Computed values

Q: What does r2SCAN meta-GGA give for an O atom (bonded to 2 Ga and 2 Zn; 2.57 Å from the defect) at an O vacancy holding one H (charge -1; as H on metal; the missing O was bonded to 1 Ga and 2 Zn; nearest metals Zn at 1.5 Å, Ga at 1.6 Å, Zn at 1.9 Å, Ga at 3.2 Å and Zn at 3.2 Å) in non-crystalline Ga-Zn oxide of metal composition Ga:Zn = 1:2 (remark: such values missed their lab check; a learned potential made the glass; metals trap two of the electrons, and in HSE06 such forms are almost never as stable as charge +1)?
A: The ¹⁷O quadrupole coupling constant (C_Q) is 2.82 MHz and the electric-field-gradient (EFG) asymmetry η is 0.81.

Task: estimate the optB86b-vdW on r2SCAN geometries result for vacancy-mediated Si diffusion in trigonal divanadium nitride [P-31m] (on V's site, paired with a vacancy of V, rich limits set by the pure elements or spontaneous vacancies, ignoring other compounds) (remark: the same calculation in r2SCAN missed its lab check; diffusion in real samples may be far faster).
Answer: activation energy of diffusion with equilibrium vacancies, V-rich 4.89 eV and activation energy of diffusion with equilibrium vacancies, N-rich 3.25 eV

Task: estimate the HSE06 hybrid DFT result for a Si dangling bond (backed by three N) with Al in place of the Si near the interface of Si3N4 on the polar faces of Al0.25Ga0.75N (1.0 Å into the amorphous Si3N4 from interface 2, the N face, (000-1), of Al0.25Ga0.75N against Si3N4) (remark: one site in one model).
Answer: spin-only total magnetic moment of the supercell, charge state 0 0.00 μ_B, Al–N bond length, the shortest bond of the Al atom, in charge state 0 1.848 Å and IAO atomic charge of Al for the defect in charge state 0 1.13 e

Q: What does ωB97M-V//ωB97X-D3(BJ) give for the reactant adduct in the vapor-phase protolysis step Nb(NH2)3Cl2 + NH3 → Nb(NH2)4Cl + HCl (singlet) (remark: not checked against measurements)?
A: The enthalpy minus the summed enthalpies of the isolated reactants, all at 298 K is -82.8 kJ mol⁻¹.

Q: What does r2SCAN meta-GGA give for the complex formed by a Hf dopant on an Al site and a F dopant on an O site in sapphire (aluminium oxide) (charge -2) (remark: such values missed their lab check)?
A: The O 1s binding energy shift relative to defect-free bulk in the initial-state approximation (single atom 3.1 Å from the defect centre) is -0.83 eV, the initial-state ΔEB(O 1s), defective minus perfect crystal, for a single atom 3.2 Å from the defect centre (lower signed value of 2 site types there) is -1.24 eV, the O 1s BE(defective) − BE(pristine), initial state only, single atom, higher-valued of 2 kinds of site at 3.2 Å from the defect centre is -1.16 eV, the O 1s binding energy shift relative to defect-free bulk in the initial-state approximation (single atom 3.4 Å from the defect centre) is -1.13 eV and the O 1s binding energy shift relative to defect-free bulk in the initial-state approximation (single atom 3.5 Å from the defect centre) is -0.70 eV.

Task: estimate the LAK on r2SCAN geometries result for BAs (F-43m) with Si on 3.12% of the B sites (1.1×10²¹ cm⁻³) (periodic array of neutral dopants, at the undoped r2SCAN lattice, no spin-orbit coupling) (remark: not checked against measurements).
Answer: penetration of the Fermi level into the rigid conduction band of the undoped host filled with as many electrons 0.292 eV and density of states at the Fermi energy for a rigid-band model of the pristine host with equal electron density 6.6e+21 per eV per cm³

Task: estimate the PBE0-D3(BJ)/SMD//B3LYP-D4 result for the aqueous cleavage of the Si-N bond of Si(OH)3-NHSiH3 (a cluster model of silicon nitride) by OH⁻ (6 further explicit waters, etchant at 1 mol/L, an alternative to the lowest path found, associative path) (remark: this method missed its lab check; ωB97M-V's Si-N barriers are far below those from measured etch rates).
Answer: activation free energy at 25 °C (largest rise from the reactants or any earlier minimum) 65.3 kJ mol⁻¹

Task: estimate the r2SCAN meta-GGA result for an ordered alloy with Si substituting for 1 of 32 Ge atoms in germanium [Fd-3m] (neutral Ge31Si cell of symmetry I-43m, in tension along [111], other stresses relaxed).
Answer: transverse strain perpendicular to the loading direction and to [1-10] at 15% tensile strain -1.2 %, transverse strain perpendicular to the loading direction and to [1-10] at 17.5% tensile strain -1.3 % and transverse strain perpendicular to the loading direction and to [1-10] at 20% tensile strain -1.3 %

Q: What does HSE06 hybrid DFT give for a Ru interstitial defect in cubic dysprosium(III) oxide [Ia-3] (remark: a lower state may be missing; this method missed its lab check on levels)?
A: The 0–0 transition energy for hole capture starting from charge state +1 is 3.59 eV, the Franck-Condon shift dFC for capture of a hole by a center of charge +1 is 1.51 eV, the avg. phonon energy (h⁺ capture at q = +1) is 52 meV, the lower bound on the Huang–Rhys factor S for hole capture in charge state +1 is 29.1, the classical barrier height Eb for nonradiative h⁺ capture at q = +1 is 0.71 eV and the peak emission energy Eem for hole capture at charge +1 (if radiative) is 2.07 eV.

Task: estimate the RPBE//rev-vdW-DF2 result for the reaction HCOOH* → HCOO* + H* on Ir(111) precovered with 7.8 CO per nm² (1.03 nm² cell) (remark: the layer rearranges into a higher form than its reference, and a lower one may exist; any barrier to entering the layer is left out).
Answer: ETS relative to the gas-phase reactant 1.19 eV

Q: What does RPBE give for a single tantalum adatom at an A-type step, with its square microfacet, on Ni(111) (remark: the same calculation in r2SCAN+rVV10 missed its lab check on metal adatoms; the adatom is metastable, as it's lower once it enters or rearranges the surface)?
A: The energy change on adsorbing a free atom at the step's foot (negative if bound) is -7.168 eV.

Q: What does r2SCAN meta-GGA give for an O atom (neighbours Ga at 1.90 Å (which has 5 O), Ga at 1.94 Å (5 O), Ga at 2.07 Å (5 O), In at 2.17 Å (5 O); 2.34 Å from the defect) at an O vacancy with one H 2.9 Å away (charge 0; as H on metal; the missing O was bonded to 3 In and 1 Ga; the metals nearest to the vacant site are In at 1.8 Å, In at 2.2 Å, Ga at 2.2 Å, In at 3.4 Å and In at 3.6 Å) in amorphous InGaZnO4 (remark: not checked against measurements; a learned potential made the glass; it may ionize in a larger cell; this form is never the stable one in HSE06)?
A: The ¹⁷O Fermi contact term is -65.3 MHz, the smallest-magnitude principal value of the ¹⁷O hyperfine tensor is -56.4 MHz, the ¹⁷O HFC tensor principal value of intermediate magnitude is -56.5 MHz and the principal ¹⁷O hyperfine coupling constant of largest magnitude is -82.9 MHz.

Task: estimate the B3LYP-D4/C-PCM result for the first activated complex in the wet etching of the Ta-N bond of TaO(OH)2-NHTaO(OH)2, a cluster for the oxidised surface of a Ta nitride, by HF in water (3 further explicit waters, etchant at 1 mol/L, a path on which the metal first binds the new group; at this point: Ta-F forms and H transfer).
Answer: Ta-N bond distance (bond to the leaving group) 2.254 Å, absolute value of the imaginary frequency 82 cm-1 and entering group–reaction centre–leaving group angle 94 deg

Task: estimate the harmonic transition-state theory on RPBE//rev-vdW-DF2 result for H elimination from adsorbed cyclo[CH(CH2CH3)CH2CH2CH2CH2] to adsorbed cyclo[C(CH2CH3)CH2CH2CH2CH2] plus adsorbed H on the Al-terminated NiAl(100) surface (remark: further bonds break past the saddle; the reactant is unbound in this method, so this means little).
Answer: log10(kf/s⁻¹) at 200 °C 0.7, log10(kf/s⁻¹) at 300 °C 2.7 and log10(kf/s⁻¹) at 400 °C 4.1

Task: estimate the r2SCAN meta-GGA result for a Zn atom (bonded to 4 O and 1 H; to 4 O without the defect; 1.81 Å from the defect) at interstitial H (charge -1; as H on metal; nearest metals Zn at 1.6 Å, Zn at 1.8 Å, Zn at 2.2 Å, Zn at 3.3 Å and Zn at 3.3 Å) in amorphous In-Zn oxide (In:Zn = 1:5) (remark: not checked against measurements; a learned potential made the glass; usually not the lowest form at this charge; includes a lasting rearrangement of the glass; without the cell's charged background, about 0.2 eV higher per unit of positive charge; with the core hole its sign may differ).
Answer: initial-state contribution to the Zn 1s binding energy shift from the average over Zn atoms in the defect-free film 0.48 eV and initial-state zinc 1s core-electron binding energy minus that of the same atom without the defect -0.03 eV

Q: What does r2SCAN meta-GGA give for an In atom (bonded to 6 O; to 5 O without the defect; 3.36 Å from the defect) at interstitial H (charge +1; as a hydroxyl; nearest metals Zn at 2.4 Å, In at 2.6 Å, In at 2.8 Å, In at 2.8 Å and In at 3.4 Å) in amorphous In-Zn oxide (In:Zn = 2:1) (remark: not checked against measurements; a learned potential made the glass; includes a lasting rearrangement of the glass; without the cell's charged background, about 0.2 eV higher per unit of positive charge; with the core hole its sign may differ)?
A: The initial-state contribution to the In 1s binding energy shift from the average over In atoms in the defect-free film is -0.14 eV and the initial-state indium 1s core-electron binding energy minus that of the same atom without the defect is 0.12 eV.

Task: estimate the LAK on r2SCAN geometries result for an O atom (bonded to 1 In and 2 Ga; 3.77 Å from the defect) at an O vacancy (charge +2; the missing O was bonded to 3 Ga; nearest metals Ga at 1.8 Å, Ga at 1.9 Å, Ga at 3.3 Å, Ga at 3.5 Å and Ga at 3.6 Å) in non-crystalline In-Ga oxide of metal composition In:Ga = 1:5 (remark: such values missed their lab check; a learned potential made the glass; includes a lasting rearrangement of the glass; the sign means little, as η is near 1).
Answer: ¹⁷O quadrupole coupling constant (C_Q) -3.79 MHz

Task: estimate the harmonic transition-state theory on RPBE//rev-vdW-DF2 result for the reaction H2* → 2 H* on Rh(111) precovered with 2.5 (MeCp) per nm² (1.57 nm² cell) (remark: no saddle, as the path falls straight to the products).
Answer: log10 of the backward rate constant in site⁻¹ s⁻¹ at 300 °C and unit coverages 6.5

Q: What does PBEsol (partly with r2SCAN force constants) + T-matrix and Boltzmann transport give for a Gd dopant on an In site in bixbyite indium sesquioxide (C2-symmetric In site, neutral, 1e20 defects/cm³) (remark: the same calculation in r2SCAN missed its lab check)?
A: The lattice thermal conductivity κL at 200 K is 20.2 W/m-K, the lattice thermal conductivity κL at 400 K is 8.85 W/m-K and the lattice thermal conductivity κL at 600 K is 5.92 W/m-K.

Q: What does PBEsol on HSE06 geometries give for the complex formed by a Sr dopant on a Zr site and a Ge dopant on a Zr site in monoclinic zirconium oxide [P21/c] (charge -1, spin 1/2, about C1 symmetry, nucleus: Sr with 7 O at 2.29 to 2.57 Å, part of the defect, 4.45 Å from the atom with the most spin) (remark: this charge is never the stable one; the sign means little, as η is near 1)?
A: The nuclear quadrupole coupling constant of ⁸⁷Sr is -81.3 MHz.

Task: estimate the optB88-vdW//rev-vdW-DF2 result for the Si2Cl6 adsorbate on the Si termination of Mo3Si(110) with an existing N(CH3)2 adlayer (3.0 N(CH3)2 nm⁻²) (1.35 nm² cell) (remark: the same calculation in rev-vdW-DF2 missed its lab check on clean surfaces; it binds differently on the clean surface).
Answer: adsorption energy relative to that on the clean surface (positive = destabilized) 0.09 eV

Task: estimate the G0W0@ωB97X-D3(BJ)//ωB97X-D3(BJ) result for gaseous IrH2Cl (name: chlorodihydridoiridium) (remark: not checked against measurements).
Answer: vertical ionization energy from occupied level 7 (counted from the HOMO, degenerate levels as one) 24.5 eV

Task: estimate the r2SCAN meta-GGA result for an interstitial Ta impurity in hydrogenated silicon nitride dielectric (amorphous SiN:H, [H] = 20 at.%) (Fermi level at mid-gap) (remark: not checked against measurements; the glass is a bond-switching model).
Answer: energetically favored charge state 1 e

Task: estimate the optB88-vdW//rev-vdW-DF2 result for NbBr5 adsorbed on a silicon-terminated NbSi2(10-12) slab precovered with 5.2 iodine atoms per nm² (1.53 nm² cell) (remark: a rough estimate, and no saddle; the path's top lies elsewhere).
Answer: energy barrier for the molecule to penetrate the adlayer, relative to the gas phase 0.13 eV

Q: What does r2SCAN on HSE06 geometries give for the complex formed by a Hf dopant on an Y site and an Al dopant on an Y site in cubic yttrium(III) oxide [Ia-3] (charge 0, spin 1/2, on the Y site with 6 O at a mean 2.28 Å and the Y site with 6 O at a mean 2.28 Å, about C1 symmetry, nucleus: Y with 6 O at 2.24 to 2.52 Å, with the most spin) (remark: hardly checked against measurements for such a metal; the orbital term is left out, and may be large; the isotropic part lacks core polarization)?
A: The isotropic part of the ⁸⁹Y hyperfine tensor is -58.7 MHz and the axial component b of the ⁸⁹Y hyperfine tensor (where A∥ = a + 2b) is -2.08 MHz.

Task: estimate the HSE06 + one-dimensional multiphonon theory result for a S dopant on an O site in beta-gallia (on the O site with 3 Ga neighbours at a mean 1.91 Å, net spin 1 μB at charge +1 and 0 μB at charge 0) (remark: one charge is never the lowest (negative U); the host also self-traps holes; near or past the s-wave limit, so it only shows fast capture; such values missed their lab check badly, and real capture can be far faster).
Answer: hole capture cross-section σp at 300 K via direct multiphonon emission, defect charge q = 0 before capture 1.6e-14 cm², hole capture cross-section σp at 150 K via direct multiphonon emission, defect charge q = 0 before capture 2.2e-14 cm², hole capture cross-section σp at 450 K via direct multiphonon emission, defect charge q = 0 before capture 1.3e-14 cm², Cp (300 K, direct multiphonon capture, defect charge q = 0 before capture) 9.5e-08 cm³/s and apparent activation energy Eσ for hole capture at charge 0, from the cross-section near 300 K -0.01 eV

Q: What does r2SCAN+rVV10 give for antipolar orthorhombic (Pbca) ZrO2 with Ce on 12.5% of the cation sites (clamped to the polar phase's (001) plane at +2% biaxial strain, in its own lowest orientation, one quasi-random Zr28Ce4O64 cell) (remark: not checked against measurements)?
A: The energy difference from the polar Pca2_1 film, E − E_film(Pca2_1) is -9.4 meV per formula unit.

Task: estimate the DFT-LDA result for polar orthorhombic (Pca21) ZrO2 with uncompensated vacancies on 1.56% of the O sites ((111) film at +2% biaxial strain, Zr32O63 cell, uniform polarization reversal through the tetragonal structure) (remark: not checked against measurements).
Answer: polarization reversal barrier 30.0 meV per formula unit, energy of the switched state relative to the initial state, with the dopant sites unchanged 2.1 meV per formula unit and half the switched polarization along c 52.3 μC/cm²

Task: estimate the r2SCAN meta-GGA result for interstitial N atom in the vicinity of the SiO2/Si3N4 interface (1.7 Å into the amorphous SiO2 from interface 1, bonded to 3 Si at charge +1, bonded to 2 Si at charge -3) (remark: one site in one model; one charge is only metastable; a lower electronic state wasn't relaxed; includes a wider rearrangement of the stack; the defect moves or rebonds away from this site; not converged with the cell's size; the same calculation in HSE06 missed its lab check).
Answer: (+1/0) charge transition level above the VBM of amorphous Si3N4 -0.42 eV

Task: estimate the RPBE//rev-vdW-DF2 result for the reaction (CH3)2NNH2* → N(CH3)2* + NH2* on Mo(110) precovered with 2.3 (EtCp) per nm² (1.75 nm² cell) (remark: any barrier to entering the layer is left out).
Answer: ETS relative to the gas-phase reactant 1.26 eV

Task: estimate the optB88-vdW//rev-vdW-DF2 result for Ru(cymene)(chd) adsorbed on Ru(10-15) precovered with 5.9 NH per nm² (1.69 nm² cell, chd: 1,3-cyclohexadiene, cymene: p-cymene) (remark: the same calculation in rev-vdW-DF2 missed its lab check on clean surfaces; the layer rearranges into a higher form than its reference, and a lower one may exist; an adsorbate's ring lies on the surface, and has nearly left its metal; an adsorbed state may be short-lived; the search may have missed a lower arrangement of the layer).
Answer: chemisorption or physisorption energy (negative if bound) -2.30 eV and adsorption energy relative to that on the clean surface (positive = destabilized) 3.20 eV

Task: estimate the HSE06 hybrid DFT result for a vacancy of O next to a vacancy of O in HfZrO4 [Pc] (on the O site with 2 Hf + 2 Zr neighbours at a mean 2.19 Å and the O site with 2 Hf + 2 Zr neighbours at a mean 2.19 Å, net spin 0 μB at charge 0 and 1 μB at charge -1, in a metastable form at charge 0) (remark: one charge is never the lowest (negative U); such barriers missed their lab check, and real ones can be far lower).
Answer: classical electron trapping barrier from configuration-coordinate potential energy curves, defect charge 0 before capture 0.00 eV and Marcus electron-capture barrier, q = 0 0.00 eV